DFT results

formula  space group  case  theory  result
vacancy-ordered double perovskite rubidium hexachloroplatinate  -  -  PBEsol  lowest q = 0 optical phonon frequency ν_opt (minus sign if imaginary) 44.99 cm-1
B2NP  P-4m2  +1.5% biaxial strain in the (110) plane  r2SCAN  lowest q = 0 optical phonon frequency ν_opt (minus sign if imaginary) 262.8 cm-1
Cu4 Pd1  I4/m  +2.25% strain along the [001] axis, no transverse cell relaxation  MACE-MPA-0 (machine-learned potential)  lowest q = 0 optical phonon frequency ν_opt (minus sign if imaginary) 125.0 cm-1
Hf2 Ir6 Pt3 Zr1  C2/m  (001) in-plane biaxial strain of +1.5%, no out-of-plane cell relaxation  PBEsol  lowest q = 0 optical phonon frequency ν_opt (minus sign if imaginary) 86.30 cm-1
Al4 Co1 Ni1 Pt2  Cmmm  -  PBEsol  lowest q = 0 optical phonon frequency ν_opt (minus sign if imaginary) 51.11 cm-1
Cl4 I2 Rb2 Te1  I4/m  with the lattice vectors of Cs2TeCl4I2  PBEsol  lowest q = 0 optical phonon frequency ν_opt (minus sign if imaginary) 25.02 cm-1; mean high-frequency relative permittivity 4.003; orientationally averaged refractive index in the long-wavelength limit 2.001; birefringence n∥ − n⊥ relative to the optic axis 0.369
ordered Ta1.5Nb0.5W  P4/mmm  -  PBEsol  lowest q = 0 optical phonon frequency ν_opt (minus sign if imaginary) 65.21 cm-1
Cd3 Mg1 S2 Se2  R3m  (0001) in-plane biaxial strain of +1%  HSE06  lowest q = 0 optical phonon frequency ν_opt (minus sign if imaginary) 42.97 cm-1
O1 Sb2 Yb4  I4/mmm  with the lattice vectors of Eu4Sb2O  MACE-MPA-0 (machine-learned potential)  lowest q = 0 optical phonon frequency ν_opt (minus sign if imaginary) 45.69 cm-1
Ba1 O4 Sb2  R-3m  -  HSE06+D3  lowest q = 0 optical phonon frequency ν_opt (minus sign if imaginary) 54.55 cm-1
SrGaAlSe4  P4/nbm  -  PBEsol  lowest q = 0 optical phonon frequency ν_opt (minus sign if imaginary) 48.07 cm-1; mean high-frequency relative permittivity 6.419; orientationally averaged refractive index in the long-wavelength limit 2.534; birefringence n∥ − n⊥ relative to the optic axis 0.299
Ag1 Ru1 Zn2  P4/mmm  -  r2SCAN  lowest q = 0 optical phonon frequency ν_opt (minus sign if imaginary) 105.2 cm-1; phonon contribution to the basal-plane electrical resistivity at room temperature 5.320 μΩ cm; phonon-limited resistivity along the c axis at room temperature 11.03 μΩ cm; electron-phonon coupling strength λ 0.120; electron MFP at room temperature 22.55 nm